First-principles data

zinc-blende SiGe (F-43m), B on Ge's site next to Sb on Si's site, an ordered alloy
functional: r2SCAN meta-GGA
E_rel (lowest found at r = 4.6 Å, q = 0, zero at the nearest pair): 0.21 eV

zinc blende GaAs (F-43m), beryllium–copper complex (BeGa–CuGa)
functional: r2SCAN meta-GGA
E_rel (lowest found at r = 5.67 Å, q = -3, zero at the nearest pair): -0.18 eV

α-Al2O3 (R-3c), fluorine–zirconium complex (FO–ZrAl)
functional: r2SCAN meta-GGA
E_rel (lowest found at r = 3.22 Å, q = +2, zero at the nearest pair): -0.09 eV
E_rel (lowest found at r = 3.43 Å, q = +2, zero at the nearest pair): -0.09 eV
E_rel (lowest found at r = 3.56 Å, q = +2, zero at the nearest pair): -0.13 eV
E_rel (lowest found at r = 3.86 Å, q = +2, zero at the nearest pair): -0.15 eV
E_rel (lowest found at r = 4.16 Å, q = +2, zero at the nearest pair): -0.20 eV
E_rel (lowest found at r = 4.33 Å, q = +2, zero at the nearest pair): -0.17 eV

4H-SiC (P63mc), boron–oxygen complex (BC–OC)
functional: r2SCAN meta-GGA
E_rel (lowest found at r = 4.35 Å, q = +1, zero at the nearest pair): 0.39 eV
E_rel (lowest found at r = 4.36 Å, q = +1, zero at the nearest pair): 0.39 eV

fluorite CaF2, oxygen–vacancy complex (OF–VF)
functional: r2SCAN meta-GGA
E_rel (lowest found at r = 3.85 Å, q = 0, zero at the nearest pair): 0.18 eV
E_rel (lowest found at r = 4.71 Å, q = 0, zero at the nearest pair): 0.17 eV

wurtzite ZnO, indium–vacancy complex (InZn–VO)
functional: r2SCAN meta-GGA
E_rel (lowest found at r = 3.23 Å, q = +3, zero at the nearest pair): -0.41 eV
E_rel (lowest found at r = 3.79 Å, q = +3, zero at the nearest pair): -0.57 eV
E_rel (lowest found at r = 4.57 Å, q = +3, zero at the nearest pair): -0.57 eV

wurtzite GaN (P63mc), In on Ga's site next to O on N's site
functional: r2SCAN meta-GGA
E_rel (lowest found at r = 3.23 Å, q = +1, zero at the nearest pair): 0.18 eV
E_rel (lowest found at r = 3.73 Å, q = +1, zero at the nearest pair): 0.16 eV
E_rel (lowest found at r = 3.74 Å, q = +1, zero at the nearest pair): 0.15 eV
E_rel (lowest found at r = 4.54 Å, q = +1, zero at the nearest pair): 0.13 eV

zinc blende InP, sulfur–vacancy complex (SP–VIn)
functional: r2SCAN meta-GGA
remark: S_P–v_In can rearrange into a lower defect
E_rel (lowest found at r = 4.9 Å, q = -2, zero at the nearest pair): 0.61 eV

β-Ga2O3 (C2/m), Ge on Ga's site next to In on Ga's site
functional: r2SCAN meta-GGA
E_rel (lowest found at r = 4.47 Å, q = +1, zero at the nearest pair): 0.01 eV

2H-MoS2 (P63/mmc), P on S's site next to a vacancy of S
functional: r2SCAN meta-GGA
E_rel (lowest found at r = 4.44 Å, q = -1, zero at the nearest pair): -0.06 eV
E_rel (lowest found at r = 4.77 Å, q = -1, zero at the nearest pair): 0.03 eV

rutile TiO2, fluorine–vacancy complex (FO–VTi)
functional: r2SCAN meta-GGA
remark: sensitive to the host's soft mode; F_O–v_Ti can rearrange into a lower defect
E_rel (lowest found at r = 3.49 Å, q = -3, zero at the nearest pair): 0.57 eV
E_rel (lowest found at r = 3.56 Å, q = -3, zero at the nearest pair): 0.49 eV
E_rel (lowest found at r = 4.08 Å, q = -3, zero at the nearest pair): 0.47 eV
E_rel (lowest found at r = 4.52 Å, q = -3, zero at the nearest pair): 0.47 eV
E_rel (lowest found at r = 4.57 Å, q = -3, zero at the nearest pair): 0.48 eV

argutite (GeO2), aluminum–silicon complex (AlGe–SiGe)
functional: r2SCAN meta-GGA
E_rel (lowest found at r = 4.41 Å, q = -1, zero at the nearest pair): -0.01 eV

InGaZnO4 (P2/m), aluminum–lithium complex (AlZn–LiZn), ordered alloy
functional: r2SCAN meta-GGA
E_rel (lowest found at r = 4.61 Å, q = 0, zero at the nearest pair): 0.15 eV
E_rel (lowest found at r = 4.68 Å, q = 0, zero at the nearest pair): 0.12 eV

diamond cubic Si, gallium–gallium complex (GaSi–GaSi)
functional: r2SCAN meta-GGA
E_rel (lowest found at r = 3.85 Å, q = -2, zero at the nearest pair): -0.25 eV
E_rel (lowest found at r = 4.52 Å, q = -2, zero at the nearest pair): -0.34 eV
E_rel (lowest found at r = 5.45 Å, q = -2, zero at the nearest pair): -0.37 eV

hexagonal La2O3 (P-3m1), Hf on La's site next to Sr on La's site
functional: r2SCAN meta-GGA
E_rel (lowest found at r = 5.45 Å, q = 0, zero at the nearest pair): 0.09 eV
E_rel (lowest found at r = 5.51 Å, q = 0, zero at the nearest pair): 0.06 eV

rock salt MgO, sodium–sodium complex (NaMg–NaMg)
functional: r2SCAN meta-GGA
E_rel (lowest found at r = 4.21 Å, q = -2, zero at the nearest pair): 0.13 eV